{"compound": "WPt₃", "space_group": "#194", "method": "PBEsol", "volume [Å³ per atom]": 15.1}
{"compound": "Ti2VSi3", "space_group": "Amm2", "system": "at 4 GPa", "method": "r²SCAN", "longest distance from Ti to its first shell of neighbours [Å]": 2.878, "change in volume [%]": -2.438}
{"compound": "MnAu₅", "space_group": "#189", "system": "under an applied pressure of 6 GPa", "method": "r²SCAN", "density of states within about 0.2 eV of the Fermi level [states/eV per atom]": 0.336, "spin polarisation near the Fermi level [%]": -21.41, "largest spin moment on one atom [μB]": 4.371}
{"compound": "Ca2LaTaO6", "space_group": "R-3", "method": "r²SCAN", "volume [Å³ per atom]": 14.5}
{"compound": "LaPtIrGe₂", "space_group": "#119", "method": "PBEsol", "calculated band gap [eV]": 0.00}
{"compound": "Ru₃ZnGa₂", "space_group": "#123", "method": "LDA", "remark": "doubtful: it includes the strain energy of another functional's geometry", "energy of formation [eV per atom]": -0.15}
{"compound": "Ti₂RuNiAl₂", "space_group": "#187", "method": "PBEsol", "bulk modulus [GPa]": 162}
{"compound": "LaNi₂PN", "space_group": "#63", "method": "HISS+SOC", "volume [Å³ per atom]": 13.5}
{"compound": "VHf₂S₂Se₄", "space_group": "#5", "method": "LDA", "density of states within about 0.2 eV of the Fermi level [states/eV per atom]": 0.499, "spin polarisation near the Fermi level [%]": 86.72, "largest spin moment on one atom [μB]": 1.103}
{"compound": "CdI2-type SiS₂", "system": "under +1.2% shear between [11-20] and [0001]", "method": "rev-vdW-DF2", "calculated band gap [eV]": 1.31}
{"compound": "KLiZnSe₂", "space_group": "#119", "method": "PBEsol", "elastic constant C13 [GPa]": 14.36, "elastic constant C33 [GPa]": 48.76, "elastic constant C44 [GPa]": 9.55, "Poisson's ratio (Hill average)": 0.271, "longitudinal speed of sound in a polycrystal [km/s]": 3.570, "transverse speed of sound in a polycrystal [km/s]": 2.000}
{"compound": "Al₃BN₄", "space_group": "#160", "method": "r2SCAN+rVV10", "volume [Å³ per atom]": 9.3}